Calculated properties

MgCr2O4 [Fd-3m] (along: 1 0 0) was studied in DFT-PBEsol, where its ideal tensile strength equals 40.6 GPa and its tensile strain at the peak stress equals 28 %. Ruddlesden–Popper Sr$_3$V$_2$O$_7$ (along: 0 0 1) was studied in DFT-r2SCAN, where its ideal tensile strength equals 11.2 GPa and its tensile strain at the peak stress equals 11 %.